| compound | system | theory | result |
|---|---|---|---|
| diamond (C) | Mn substitutional, charge +1, spin 1, about C3v symmetry, nucleus: C with 4 C at 1.54 Å, 3.56 Å from the atom with the most spin, mean of 6 alike | DD-PBE0 on HSE06 geometries | isotropic ¹³C hyperfine coupling a 0.22 MHz; axial ¹³C hyperfine coupling b (A∥ = a + 2b) 0.50 MHz; net spin on the atom (in its Voronoi cell) 0.000 electrons |
| 4H-silicon carbide | rhenium-on-silicon substitution (Re(Si)), 4H polytype, charge +2, spin 1/2, on the quasi-cubic site of Si, about C1 symmetry, nucleus: C with 3 Si at 1.92 to 1.94 Å and 1 Re at 1.94 Å, 1.94 Å from the atom with the most spin | HSE06 | isotropic ¹³C hyperfine coupling a -14.0 MHz; axial ¹³C hyperfine coupling b (A∥ = a + 2b) 3.70 MHz; net spin on the atom (in its Voronoi cell) 0.026 electrons; net s spin on the atom (in its PAW sphere) -0.002 electrons; net p spin on the atom (in its PAW sphere) -0.001 electrons |